Within r2SCAN+rVV10, Ce-doped tetragonal HfO<sub>2</sub> (P42/nmc) with 6.25% of the cation sites substituted (0% biaxial strain relative to the polar phase's (001) plane, lowest-energy orientation for this phase, one Hf<sub>30</sub>Ce<sub>2</sub>O<sub>64</sub> SQS cell) is found to have a volume per cation site of 33.59 Å³ and a mean in-plane stress (positive if tensile) of 0.7 GPa.
A Zn atom (bonded to 4 O; to 5 O without the defect; 2.35 Å from the defect) at an O vacancy holding one H (charge +1; as H on metal; the missing O was bonded to 3 Ga and 1 Zn; nearest metals Ga at 1.8 Å, Ga at 2.2 Å, Ga at 2.3 Å, Zn at 2.3 Å and Ga at 2.9 Å) in amorphous phase of In-Ga-Zn-O with 1:3:2 cation stoichiometry was studied in r²SCAN (remark: not checked against measurements; a learned potential made the glass; without the cell's charged background, about 0.2 eV higher per unit of positive charge; with the core hole its sign may differ), where its initial-state Zn 1s binding-energy shift (relative to its element's mean in the defect-free film) equals 0.36 eV and its initial-state Zn 1s binding-energy shift (relative to the same atom without the defect) equals 0.41 eV.
Randomly distributed Zr vacancies in cubic ZrN [Fm-3m] (defect-to-lattice-site ratio 12.0:100, corresponding to 24% of the zirconium positions) was studied in GGA-PBEsol, where its density equals 5.87 g/cm³ and its volume change from the perfect crystal with as many sites (uncertain by 0.5 points or more) equals -0.3 %.
tetragonal La<sub>3</sub>Cu<sub>4</sub>P<sub>4</sub>O<sub>2</sub> [I4/mmm] (at the r2SCAN equilibrium geometry) was studied in r2SCAN + spin-orbit coupling + Boltzmann transport with a constant mean free path (remark: the same calculation in r2SCAN missed its lab check; a component's sign depends on the scattering that is assumed; may not be converged; so anisotropic that a polycrystal's value can lie far from the mean), where its ordinary weak-field Hall coefficient at 295 K (negative if electron-like) (field along a) equals 14.9 ×10⁻¹⁰ m³/C, its ordinary weak-field Hall coefficient at 295 K (negative if electron-like) (field along c) equals 2.09 ×10⁻¹⁰ m³/C and its ordinary weak-field Hall coefficient at 295 K (negative if electron-like) (averaged over directions) equals 10.7 ×10⁻¹⁰ m³/C.
the reaction HiPr-amd* → iPr-amd* + H* on Ni/Si-terminated NiSi(111) (HiPr-amd: N,N'-diisopropylacetamidine, iPr-amd: N,N'-diisopropylacetamidinate) was studied in RPBE//rev-vdW-DF2 (remark: not checked against measurements), where its reaction energy (each species adsorbed separately) equals -0.40 eV.
Ta(CH<sub>3</sub>O)<sub>5</sub>* on Al-terminated Al<sub>3</sub>Ta(110) was studied in r2SCAN+rVV10//rev-vdW-DF2 (remark: the same calculation in rev-vdW-DF2 missed its lab check on binding energies; some starts fell apart, so it may be short-lived), where its harmonic free energy of adsorption at 10 Pa (200 °C) equals -2.14 eV, its harmonic free energy of adsorption at 10 Pa (300 °C) equals -1.80 eV and its harmonic free energy of adsorption at 10 Pa (400 °C) equals -1.47 eV.
Within transition-state theory on ωB97M(2)//PBE0-D3(BJ), the gas-phase reaction AlH2(vinyl) → AlH3 + C2H2 (remark: not checked against measurements) is found to have a log10 of the high-pressure rate constant in s⁻¹ (200 °C) of -8.0, a log10 of the high-pressure rate constant in s⁻¹ (300 °C) of -4.3 and a log10 of the high-pressure rate constant in s⁻¹ (400 °C) of -1.7.
Vacancy-mediated gallium diffusion on the copper sublattice in cubic Cu [Fm-3m] (path: the lowest for long-range travel) was studied in GGA-PBEsol, where its migration barrier equals 0.84 eV.
The aluminum–vacancy complex (Al<sub>Ti</sub>–Vac<sub>O</sub>) in anatase TiO<sub>2</sub> (charge +2, spin 1/2, about C1 symmetry, nucleus: Ti with 6 O at 1.86 to 2.05 Å, 2.05 Å from the atom with the most spin) was studied in HSE (remark: the defect's images may have set the spin's place), where its net p spin on the atom (in its PAW sphere) equals -0.003 electrons and its net d spin on the atom (in its PAW sphere) equals -0.026 electrons.
Within LDA, wurtzite AlN with Mg on 8.33% of the cation sites and Hf on 8.33% of the cation sites (stress-free, one quasi-random Al40Mg4Hf4N48 cell) is found to have a longitudinal sound speed along c at open circuit of 8.97 km/s.
Aluminum-site yttrium in corundum (Al<sub>2</sub>O<sub>3</sub>) (electrically neutral) was studied in r²SCAN, where its displacement of Y from the lattice site equals 0.32 Å.
wurtzite AlN doped with 33.3% Lu on the cation sites ((0001) film, +2% biaxial strain, one Al<sub>32</sub>Lu<sub>16</sub>N<sub>48</sub> SQS) was studied in r²SCAN (remark: the same calculation in r2SCAN+rVV10 missed its lab check), where its electromechanical coupling kt² equals 22.4 %.